Relaxed structures from a DFT study of Ti on Ag's site at the 1/2⟨110⟩ edge dislocation in Ag (Fm-3m)

They can include metastable forms and reference structures, such as a clean host or a free molecule. Learned potentials proposed many of the starting structures, and made any amorphous part.

The defect in the dipole's cell (Ag743Ti), relaxed in PBEsol with the first 504 atoms held:
744
Lattice="44.7243 0 0 0.0742 28.0606 2.4825 0 0 9.93" pbc="T T T"
Ag 2.851 1.278 0.74
Ag 17.828 1.309 0.727
Ag 5.831 1.37 0.713
Ag 8.823 1.406 0.7
Ag 11.834 1.407 0.698
Ag 14.84 1.382 0.706
Ag 21.371 8.113 0.733
Ag 35.686 0.871 0.828
Ag 38.652 0.923 0.821
Ag 41.619 1.02 0.801
Ag 44.594 1.149 0.772
Ag 20.813 1.187 0.76
Ag 2.205 8.219 0.763
Ag 18.615 8.267 0.823
Ag 4.942 8.344 0.886
Ag 15.89 8.344 0.969
Ag 7.666 8.354 1.034
Ag 10.408 8.318 1.119
Ag 13.159 8.323 1.093
Ag 7.291 3.689 1.427
Ag 10.323 3.689 1.405
Ag 13.361 3.683 1.412
Ag 16.388 3.652 1.448
Ag 22.384 3.413 1.539
Ag 1.283 3.509 1.516
Ag 19.396 3.549 1.497
Ag 4.277 3.631 1.471
Ag 34.165 10.188 1.512
Ag 36.99 10.206 1.524
Ag 39.812 10.262 1.542
Ag 28.304 3.215 1.581
Ag 31.247 3.175 1.585
Ag 34.188 3.17 1.587
Ag 37.128 3.201 1.586
Ag 25.353 3.294 1.567
Ag 40.073 3.27 1.574
Ag 43.03 3.377 1.551
Ag 42.62 10.367 1.566
Ag 0.684 10.513 1.605
Ag 20.121 10.562 1.635
Ag 39.712 17.345 1.584
Ag 3.462 10.659 1.667
Ag 6.243 10.733 1.748
Ag 17.342 10.686 1.708
Ag 42.49 17.479 1.653
Ag 0.55 17.631 1.697
Ag 3.353 17.748 1.724
Ag 6.171 17.817 1.743
Ag 14.646 17.824 1.748
Ag 9.02 10.729 1.817
Ag 11.79 10.718 1.832
Ag 14.562 10.723 1.789
Ag 8.997 17.844 1.758
Ag 11.822 17.844 1.761
Ag 8.808 5.973 2.09
Ag 11.844 5.965 2.076
Ag 14.892 5.957 2.115
Ag 17.975 5.896 2.209
Ag 5.738 5.956 2.161
Ag 41.464 5.625 2.344
Ag 23.972 5.651 2.331
Ag 44.409 5.737 2.311
Ag 21.005 5.773 2.288
Ag 2.676 5.865 2.253
Ag 29.819 5.511 2.363
Ag 32.726 5.492 2.366
Ag 35.631 5.503 2.367
Ag 38.542 5.545 2.361
Ag 26.904 5.562 2.354
Ag 38.371 12.588 2.378
Ag 41.173 12.672 2.41
Ag 43.964 12.809 2.443
Ag 7.437 27.154 2.445
Ag 10.408 27.176 2.444
Ag 13.383 27.163 2.445
Ag 2.026 12.96 2.481
Ag 4.818 13.067 2.527
Ag 40.976 19.775 2.482
Ag 40.269 26.726 2.541
Ag 43.249 26.849 2.509
Ag 1.503 26.981 2.479
Ag 4.472 27.089 2.455
Ag 16.354 27.112 2.452
Ag 7.614 13.105 2.576
Ag 10.404 13.104 2.605
Ag 13.193 13.098 2.594
Ag 15.985 13.076 2.55
Ag 43.745 19.926 2.555
Ag 1.839 20.052 2.575
Ag 4.688 20.14 2.578
Ag 7.549 20.188 2.581
Ag 10.413 20.203 2.584
Ag 13.275 20.193 2.583
Ag 37.287 26.649 2.564
Ag 1.36 1.215 3.238
Ag 4.34 1.331 3.207
Ag 19.32 1.252 3.226
Ag 7.325 1.394 3.187
Ag 10.328 1.41 3.181
Ag 13.339 1.399 3.183
Ag 16.335 1.353 3.197
Ag 31.307 7.837 3.17
Ag 34.17 7.833 3.171
Ag 25.595 7.933 3.179
Ag 28.447 7.867 3.174
Ag 37.033 7.854 3.174
Ag 39.893 7.911 3.177
Ag 22.768 8.042 3.195
Ag 42.737 8.008 3.181
Ag 0.821 8.142 3.21
Ag 39.749 14.986 3.238
Ag 34.2 0.86 3.31
Ag 37.169 0.891 3.308
Ag 40.134 0.966 3.295
Ag 43.105 1.082 3.269
Ag 19.987 8.192 3.252
Ag 3.578 8.291 3.299
Ag 42.539 15.107 3.282
Ag 0.601 15.26 3.319
Ag 17.251 8.322 3.375
Ag 6.304 8.363 3.445
Ag 3.395 15.386 3.351
Ag 6.198 15.457 3.383
Ag 9.004 15.478 3.409
Ag 11.808 15.476 3.415
Ag 14.612 15.46 3.395
Ag 0.195 22.325 3.434
Ag 3.134 22.431 3.405
Ag 6.052 22.502 3.391
Ag 8.961 22.537 3.387
Ag 11.866 22.54 3.388
Ag 14.774 22.515 3.392
Ag 14.527 8.338 3.522
Ag 41.941 22.197 3.485
Ag 9.034 8.334 3.572
Ag 11.785 8.315 3.603
Ag 38.895 22.092 3.571
Ag 5.781 3.67 3.93
Ag 8.806 3.692 3.894
Ag 11.843 3.686 3.887
Ag 14.876 3.675 3.91
Ag 23.871 3.349 4.037
Ag 41.549 3.32 4.047
Ag 44.516 3.442 4.017
Ag 20.892 3.481 4.002
Ag 2.778 3.575 3.977
Ag 17.894 3.609 3.955
Ag 35.578 10.193 3.999
Ag 38.402 10.228 4.015
Ag 41.218 10.309 4.035
Ag 26.83 3.249 4.058
Ag 29.776 3.19 4.066
Ag 32.718 3.168 4.068
Ag 35.658 3.181 4.069
Ag 38.599 3.23 4.064
Ag 44.016 10.436 4.065
Ag 2.073 10.59 4.115
Ag 41.101 17.405 4.104
Ag 18.733 10.634 4.151
Ag 4.852 10.708 4.189
Ag 15.952 10.715 4.233
Ag 43.88 17.557 4.16
Ag 1.949 17.695 4.195
Ag 4.76 17.789 4.216
Ag 7.584 17.835 4.234
Ag 10.41 17.846 4.244
Ag 13.234 17.837 4.239
Ag 43.327 24.556 4.23
Ag 1.575 24.684 4.197
Ag 4.529 24.784 4.176
Ag 7.472 24.844 4.168
Ag 16.298 24.805 4.175
Ag 10.412 24.866 4.168
Ag 13.353 24.854 4.169
Ag 7.633 10.738 4.27
Ag 10.406 10.721 4.314
Ag 13.175 10.72 4.3
Ag 40.337 24.427 4.273
Ag 16.433 5.937 4.64
Ag 7.278 5.972 4.6
Ag 10.327 5.968 4.559
Ag 13.363 5.963 4.571
Ag 19.499 5.839 4.736
Ag 4.199 5.92 4.693
Ag 28.363 5.532 4.842
Ag 31.273 5.498 4.847
Ag 34.178 5.494 4.849
Ag 37.086 5.52 4.848
Ag 25.441 5.602 4.827
Ag 40.001 5.581 4.837
Ag 22.495 5.708 4.795
Ag 42.932 5.678 4.812
Ag 1.173 5.801 4.769
Ag 36.968 12.568 4.845
Ag 39.773 12.623 4.877
Ag 42.57 12.736 4.909
Ag 0.633 12.886 4.944
Ag 39.609 19.711 4.902
Ag 2.988 27.04 4.948
Ag 5.954 27.127 4.931
Ag 14.869 27.143 4.93
Ag 17.839 27.069 4.942
Ag 8.922 27.17 4.926
Ag 11.896 27.174 4.927
Ag 3.421 13.022 4.986
Ag 17.383 13.045 5.007
Ag 6.216 13.094 5.035
Ag 42.354 19.851 5.01
Ag 38.779 26.68 5.037
Ag 41.759 26.784 5.008
Ag 44.739 26.916 4.976
Ag 9.01 13.107 5.078
Ag 11.798 13.101 5.087
Ag 14.588 13.092 5.058
Ag 0.425 19.994 5.052
Ag 3.261 20.101 5.06
Ag 6.118 20.168 5.062
Ag 8.981 20.199 5.065
Ag 11.844 20.201 5.067
Ag 14.705 20.178 5.064
Ag 44.594 1.149 5.736
Ag 20.813 1.187 5.725
Ag 2.851 1.278 5.705
Ag 17.828 1.309 5.692
Ag 5.831 1.37 5.678
Ag 8.823 1.406 5.665
Ag 11.834 1.407 5.663
Ag 14.84 1.382 5.671
Ag 29.877 7.848 5.654
Ag 32.739 7.832 5.652
Ag 35.602 7.84 5.655
Ag 27.019 7.895 5.659
Ag 38.464 7.878 5.658
Ag 24.177 7.982 5.667
Ag 41.318 7.954 5.66
Ag 21.371 8.113 5.698
Ag 44.147 8.07 5.673
Ag 2.206 8.219 5.728
Ag 38.352 14.95 5.695
Ag 41.145 15.039 5.744
Ag 35.686 0.87 5.793
Ag 38.651 0.923 5.786
Ag 41.619 1.02 5.766
Ag 18.615 8.267 5.788
Ag 43.932 15.184 5.784
Ag 1.997 15.329 5.818
Ag 4.796 15.429 5.849
Ag 4.942 8.344 5.851
Ag 15.89 8.344 5.934
Ag 16.013 15.44 5.86
Ag 7.601 15.472 5.88
Ag 10.407 15.479 5.898
Ag 13.21 15.471 5.89
Ag 43.437 22.262 5.939
Ag 1.668 22.382 5.9
Ag 4.594 22.471 5.879
Ag 7.507 22.523 5.871
Ag 10.414 22.542 5.87
Ag 13.32 22.531 5.872
Ag 7.666 8.354 5.999
Ag 40.428 22.137 6.005
Ag 10.408 8.318 6.084
Ag 13.159 8.323 6.058
Ag 4.277 3.631 6.436
Ag 7.291 3.689 6.392
Ag 10.324 3.689 6.37
Ag 13.361 3.683 6.378
Ag 16.388 3.652 6.413
Ag 28.304 3.215 6.546
Ag 25.353 3.294 6.532
Ag 40.073 3.27 6.54
Ag 22.384 3.413 6.504
Ag 43.03 3.377 6.516
Ag 1.283 3.509 6.481
Ag 19.396 3.549 6.462
Ag 34.165 10.188 6.477
Ag 36.99 10.206 6.489
Ag 39.812 10.262 6.507
Ag 42.62 10.367 6.531
Ag 39.712 17.345 6.549
Ag 31.247 3.175 6.55
Ag 34.188 3.17 6.552
Ag 37.128 3.201 6.55
Ag 0.684 10.512 6.57
Ag 20.121 10.562 6.6
Ag 3.462 10.659 6.632
Ag 42.49 17.479 6.618
Ag 8.942 24.859 6.65
Ag 6.243 10.733 6.713
Ag 17.343 10.687 6.673
Ag 0.55 17.631 6.662
Ag 3.353 17.748 6.689
Ag 6.171 17.817 6.708
Ag 8.997 17.844 6.723
Ag 11.822 17.844 6.725
Ag 14.646 17.824 6.713
Ag 41.834 24.489 6.733
Ag 0.092 24.622 6.695
Ag 3.054 24.738 6.667
Ag 6.001 24.819 6.653
Ag 14.825 24.834 6.654
Ag 11.883 24.864 6.651
Ag 9.02 10.73 6.781
Ag 11.79 10.718 6.797
Ag 14.563 10.723 6.754
Ag 38.835 24.379 6.779
Ag 11.843 5.965 7.041
Ag 5.738 5.956 7.126
Ag 8.807 5.973 7.055
Ag 14.893 5.957 7.08
Ag 2.676 5.865 7.218
Ag 17.974 5.896 7.174
Ag 29.819 5.511 7.328
Ag 32.726 5.492 7.331
Ag 35.631 5.503 7.332
Ag 38.542 5.546 7.326
Ag 26.904 5.562 7.319
Ag 41.464 5.625 7.309
Ag 23.972 5.651 7.296
Ag 44.409 5.737 7.276
Ag 21.005 5.773 7.252
Ag 38.371 12.589 7.343
Ag 41.173 12.673 7.375
Ag 43.964 12.809 7.408
Ag 2.026 12.96 7.446
Ag 40.976 19.775 7.447
Ag 1.503 26.981 7.444
Ag 4.472 27.089 7.42
Ag 16.354 27.112 7.416
Ag 7.437 27.154 7.41
Ag 10.408 27.176 7.409
Ag 13.383 27.163 7.411
Ag 4.818 13.067 7.492
Ag 7.614 13.105 7.541
Ag 15.985 13.076 7.515
Ag 43.745 19.926 7.52
Ag 1.839 20.052 7.54
Ag 4.688 20.14 7.543
Ag 7.549 20.188 7.546
Ag 10.413 20.203 7.549
Ag 13.275 20.193 7.548
Ag 37.287 26.649 7.529
Ag 40.269 26.726 7.506
Ag 43.249 26.849 7.474
Ag 10.404 13.104 7.57
Ag 13.192 13.098 7.559
Ag 10.327 1.41 8.146
Ag 13.339 1.398 8.148
Ag 31.307 7.837 8.135
Ag 34.17 7.833 8.136
Ag 25.595 7.933 8.144
Ag 28.447 7.867 8.139
Ag 37.033 7.854 8.139
Ag 39.893 7.911 8.141
Ag 42.737 8.008 8.146
Ag 43.105 1.082 8.234
Ag 1.36 1.215 8.203
Ag 4.34 1.331 8.172
Ag 19.32 1.252 8.191
Ag 7.325 1.394 8.152
Ag 16.335 1.353 8.162
Ag 22.768 8.043 8.16
Ag 0.821 8.142 8.175
Ag 19.987 8.192 8.217
Ag 39.749 14.986 8.203
Ag 42.539 15.107 8.247
Ag 34.2 0.86 8.275
Ag 37.169 0.891 8.273
Ag 40.134 0.966 8.26
Ag 3.578 8.291 8.264
Ag 17.251 8.322 8.34
Ag 0.601 15.26 8.284
Ag 3.395 15.386 8.316
Ag 6.198 15.457 8.348
Ag 6.304 8.363 8.41
Ag 9.004 15.478 8.374
Ag 11.808 15.476 8.38
Ag 14.612 15.46 8.36
Ag 41.941 22.198 8.45
Ag 0.196 22.325 8.399
Ag 3.134 22.43 8.37
Ag 6.052 22.502 8.356
Ag 8.961 22.537 8.352
Ag 11.866 22.54 8.353
Ag 14.774 22.515 8.357
Ag 9.034 8.333 8.537
Ag 14.527 8.338 8.487
Ag 38.895 22.092 8.536
Ag 11.785 8.315 8.568
Ag 2.778 3.575 8.942
Ag 17.894 3.609 8.92
Ag 5.782 3.67 8.895
Ag 8.805 3.692 8.86
Ag 11.843 3.686 8.852
Ag 14.877 3.675 8.874
Ag 26.83 3.249 9.023
Ag 29.776 3.19 9.031
Ag 32.718 3.168 9.033
Ag 35.658 3.181 9.034
Ag 38.599 3.23 9.029
Ag 23.871 3.349 9.002
Ag 41.55 3.319 9.012
Ag 44.516 3.442 8.982
Ag 20.893 3.481 8.967
Ag 35.578 10.193 8.964
Ag 38.402 10.228 8.98
Ag 41.218 10.309 9
Ag 44.016 10.436 9.03
Ag 2.073 10.59 9.08
Ag 18.732 10.634 9.116
Ag 41.101 17.405 9.068
Ag 43.88 17.557 9.124
Ag 4.529 24.783 9.141
Ag 7.472 24.844 9.133
Ag 16.298 24.805 9.14
Ag 10.413 24.866 9.133
Ag 13.353 24.854 9.134
Ag 4.852 10.708 9.154
Ag 7.633 10.737 9.235
Ag 15.952 10.715 9.198
Ag 1.949 17.695 9.159
Ag 4.761 17.789 9.18
Ag 7.584 17.835 9.198
Ag 10.41 17.847 9.208
Ag 13.234 17.837 9.203
Ag 40.337 24.427 9.238
Ag 43.327 24.556 9.195
Ag 1.575 24.684 9.162
Ag 10.405 10.721 9.279
Ag 13.175 10.721 9.265
Ag 10.328 5.968 9.524
Ag 13.363 5.963 9.535
Ag 16.434 5.937 9.606
Ag 7.278 5.973 9.566
Ag 1.173 5.801 9.734
Ag 19.5 5.839 9.701
Ag 4.199 5.92 9.658
Ag 28.363 5.532 9.807
Ag 31.273 5.498 9.812
Ag 34.178 5.494 9.814
Ag 37.086 5.52 9.813
Ag 25.441 5.602 9.792
Ag 40.001 5.581 9.802
Ag 22.495 5.708 9.76
Ag 42.932 5.678 9.777
Ag 36.968 12.568 9.81
Ag 39.773 12.623 9.842
Ag 42.57 12.736 9.874
Ag 0.633 12.886 9.909
Ag 39.609 19.711 9.866
Ag 44.739 26.916 9.94
Ag 2.988 27.04 9.912
Ag 5.954 27.127 9.895
Ag 14.869 27.143 9.894
Ag 17.839 27.069 9.906
Ag 8.921 27.17 9.89
Ag 11.896 27.174 9.892
Ag 3.421 13.022 9.951
Ag 17.383 13.045 9.972
Ag 6.216 13.094 10
Ag 9.01 13.106 10.043
Ag 14.588 13.092 10.023
Ag 42.354 19.851 9.974
Ag 0.425 19.994 10.016
Ag 3.261 20.101 10.024
Ag 6.118 20.168 10.026
Ag 8.981 20.199 10.029
Ag 11.844 20.201 10.031
Ag 14.705 20.178 10.028
Ag 38.779 26.68 10.001
Ag 41.759 26.784 9.972
Ag 11.798 13.101 10.052
Ag 29.877 7.848 10.619
Ag 32.739 7.832 10.617
Ag 35.602 7.84 10.62
Ag 27.019 7.895 10.624
Ag 38.464 7.878 10.623
Ag 24.177 7.982 10.632
Ag 41.318 7.954 10.625
Ag 44.147 8.07 10.638
Ag 38.352 14.95 10.66
Ag 41.145 15.039 10.708
Ag 43.932 15.184 10.748
Ag 1.997 15.329 10.782
Ag 4.796 15.429 10.813
Ag 16.014 15.439 10.824
Ag 7.601 15.472 10.844
Ag 4.595 22.471 10.843
Ag 7.507 22.523 10.835
Ag 10.414 22.542 10.834
Ag 13.32 22.531 10.836
Ag 10.406 15.479 10.862
Ag 13.21 15.471 10.854
Ag 43.437 22.262 10.903
Ag 1.668 22.382 10.864
Ag 40.428 22.137 10.969
Ag 3.054 24.739 11.631
Ag 6.002 24.819 11.617
Ag 14.825 24.834 11.618
Ag 8.943 24.859 11.614
Ag 11.883 24.864 11.615
Ag 38.835 24.379 11.743
Ag 41.834 24.489 11.697
Ag 0.092 24.622 11.659
Ag 26.768 0.943 0.817
Ag 29.738 0.88 0.826
Ag 32.712 0.858 0.827
Ag 23.796 1.051 0.793
Ag 28.517 10.223 1.528
Ag 31.339 10.193 1.514
Ag 25.703 10.29 1.552
Ag 22.904 10.407 1.586
Ag 25.84 17.396 1.586
Ag 23.057 17.514 1.651
Ag 20.272 17.665 1.697
Ag 17.466 17.769 1.726
Ag 30.021 19.7 2.205
Ag 32.787 19.717 2.15
Ag 35.528 19.691 2.206
Ag 32.761 12.555 2.338
Ag 35.566 12.557 2.349
Ag 38.251 19.674 2.345
Ag 27.155 12.614 2.385
Ag 29.957 12.571 2.352
Ag 24.357 12.71 2.42
Ti 27.315 19.713 2.354
Ag 21.567 12.852 2.458
Ag 18.779 12.996 2.499
Ag 24.587 19.806 2.482
Ag 25.291 26.752 2.535
Ag 22.306 26.884 2.502
Ag 19.326 27.014 2.47
Ag 21.794 19.96 2.551
Ag 18.979 20.08 2.574
Ag 16.132 20.155 2.579
Ag 31.275 26.627 2.573
Ag 34.287 26.624 2.572
Ag 28.276 26.667 2.561
Ag 31.373 14.935 3.152
Ag 34.162 14.927 3.153
Ag 36.954 14.932 3.187
Ag 25.789 15.019 3.241
Ag 28.582 14.954 3.19
Ag 28.253 0.908 3.303
Ag 31.225 0.865 3.309
Ag 25.284 0.993 3.288
Ag 22.302 1.12 3.261
Ag 22.999 15.145 3.286
Ag 20.211 15.297 3.325
Ag 17.415 15.407 3.359
Ag 20.633 22.357 3.428
Ag 17.694 22.455 3.404
Ag 23.611 22.228 3.481
Ag 26.658 22.105 3.574
Ag 29.701 22.065 3.633
Ag 32.771 22.067 3.678
Ag 35.818 22.061 3.656
Ag 30.002 17.313 3.948
Ag 32.772 17.315 3.92
Ag 27.108 10.25 4.022
Ag 29.927 10.205 4.002
Ag 32.753 10.188 3.993
Ag 24.301 10.343 4.049
Ag 27.225 17.346 4.014
Ag 35.545 17.299 3.95
Ag 38.323 17.309 4.025
Ag 21.511 10.482 4.09
Ag 24.443 17.438 4.104
Ag 21.665 17.594 4.16
Ag 18.868 17.723 4.195
Ag 16.056 17.802 4.22
Ag 22.229 24.588 4.222
Ag 19.254 24.715 4.191
Ag 31.25 24.339 4.342
Ag 34.297 24.342 4.346
Ag 28.227 24.371 4.319
Ag 37.328 24.351 4.319
Ag 25.214 24.463 4.272
Ag 31.398 19.718 4.64
Ag 34.149 19.709 4.648
Ag 28.661 19.692 4.747
Ag 28.556 12.587 4.85
Ag 31.36 12.559 4.824
Ag 34.163 12.555 4.823
Ag 36.885 19.673 4.751
Ag 25.755 12.654 4.885
Ag 22.961 12.774 4.921
Ag 25.95 19.74 4.893
Ag 20.175 12.93 4.96
Ag 23.196 19.885 4.999
Ag 26.782 26.702 5.033
Ag 23.795 26.821 5.003
Ag 20.815 26.951 4.967
Ag 20.402 20.026 5.051
Ag 17.563 20.123 5.058
Ag 29.774 26.641 5.051
Ag 32.781 26.622 5.054
Ag 35.79 26.631 5.052
Ag 29.978 14.939 5.649
Ag 32.766 14.933 5.629
Ag 35.557 14.927 5.649
Ag 27.185 14.972 5.7
Ag 24.393 15.072 5.747
Ag 26.768 0.944 5.783
Ag 29.738 0.881 5.791
Ag 32.713 0.859 5.792
Ag 23.794 1.054 5.759
Ag 21.607 15.225 5.788
Ag 18.814 15.36 5.824
Ag 22.113 22.296 5.933
Ag 19.159 22.411 5.897
Ag 16.231 22.489 5.878
Ag 25.126 22.166 6.005
Ag 28.201 22.084 6.104
Ag 37.353 22.066 6.102
Ag 31.252 22.069 6.153
Ag 34.29 22.063 6.155
Ag 31.386 17.315 6.41
Ag 34.157 17.309 6.409
Ag 28.517 10.221 6.492
Ag 31.34 10.192 6.478
Ag 25.702 10.289 6.516
Ag 28.611 17.315 6.463
Ag 36.931 17.296 6.467
Ag 25.833 17.375 6.545
Ag 22.903 10.406 6.55
Ag 23.056 17.516 6.618
Ag 20.269 17.664 6.661
Ag 17.464 17.768 6.691
Ag 23.721 24.519 6.727
Ag 20.737 24.656 6.689
Ag 17.774 24.765 6.664
Ag 32.777 24.345 6.831
Ag 35.814 24.341 6.818
Ag 26.72 24.401 6.777
Ag 29.741 24.353 6.817
Ag 32.771 19.719 7.113
Ag 30.032 19.699 7.177
Ag 35.52 19.691 7.17
Ag 29.957 12.568 7.317
Ag 32.76 12.557 7.302
Ag 35.565 12.557 7.314
Ag 27.302 19.695 7.312
Ag 38.246 19.675 7.31
Ag 27.155 12.607 7.351
Ag 24.357 12.706 7.385
Ag 21.568 12.854 7.422
Ag 24.568 19.804 7.443
Ag 19.326 27.015 7.436
Ag 18.78 12.996 7.465
Ag 21.807 19.961 7.518
Ag 18.984 20.08 7.538
Ag 16.136 20.155 7.544
Ag 31.275 26.631 7.537
Ag 34.287 26.624 7.537
Ag 28.275 26.671 7.522
Ag 25.29 26.756 7.501
Ag 22.308 26.883 7.467
Ag 31.373 14.934 8.119
Ag 34.161 14.928 8.116
Ag 22.304 1.117 8.226
Ag 36.954 14.932 8.153
Ag 25.788 15.014 8.205
Ag 28.582 14.95 8.154
Ag 28.253 0.907 8.27
Ag 31.224 0.863 8.275
Ag 25.283 0.992 8.254
Ag 22.999 15.145 8.252
Ag 20.212 15.298 8.288
Ag 17.415 15.406 8.325
Ag 23.614 22.229 8.448
Ag 20.633 22.358 8.396
Ag 17.692 22.455 8.367
Ag 26.653 22.111 8.533
Ag 29.729 22.07 8.621
Ag 32.775 22.067 8.644
Ag 35.816 22.06 8.618
Ag 30 17.311 8.914
Ag 32.773 17.314 8.885
Ag 35.543 17.3 8.914
Ag 27.108 10.248 8.988
Ag 29.927 10.204 8.967
Ag 32.753 10.187 8.957
Ag 24.301 10.341 9.015
Ag 27.222 17.33 8.988
Ag 38.322 17.309 8.99
Ag 21.51 10.482 9.054
Ag 24.443 17.435 9.068
Ag 21.664 17.595 9.124
Ag 18.869 17.723 9.16
Ag 16.056 17.802 9.185
Ag 25.219 24.455 9.235
Ag 22.228 24.588 9.188
Ag 19.253 24.715 9.157
Ag 31.257 24.348 9.31
Ag 34.296 24.342 9.312
Ag 28.229 24.375 9.273
Ag 37.328 24.351 9.283
Ag 31.398 19.712 9.62
Ag 34.147 19.71 9.608
Ag 28.656 19.688 9.732
Ag 36.884 19.673 9.717
Ag 28.555 12.587 9.814
Ag 31.361 12.555 9.788
Ag 34.163 12.556 9.788
Ag 25.755 12.654 9.85
Ag 22.96 12.772 9.886
Ag 20.175 12.931 9.925
Ag 25.945 19.731 9.879
Ag 20.816 26.951 9.932
Ag 23.197 19.886 9.979
Ag 20.401 20.026 10.011
Ag 17.564 20.123 10.024
Ag 29.772 26.642 10.015
Ag 32.782 26.625 10.021
Ag 35.79 26.631 10.017
Ag 26.782 26.701 9.999
Ag 23.798 26.817 9.966
Ag 29.979 14.935 10.614
Ag 32.767 14.931 10.595
Ag 35.556 14.928 10.613
Ag 27.185 14.977 10.665
Ag 24.392 15.072 10.712
Ag 21.607 15.224 10.754
Ag 18.815 15.361 10.789
Ag 16.231 22.489 10.843
Ag 22.118 22.297 10.899
Ag 19.156 22.411 10.861
Ag 25.15 22.16 10.98
Ag 28.176 22.074 11.059
Ag 31.259 22.069 11.119
Ag 34.292 22.063 11.122
Ag 37.351 22.066 11.066
Ag 28.608 17.329 11.432
Ag 31.385 17.313 11.372
Ag 34.155 17.309 11.377
Ag 36.93 17.296 11.43
Ag 17.773 24.765 11.629
Ag 26.727 24.402 11.745
Ag 23.722 24.519 11.69
Ag 20.737 24.656 11.652
Ag 32.776 24.345 11.798
Ag 35.815 24.341 11.783
Ag 29.738 24.352 11.776
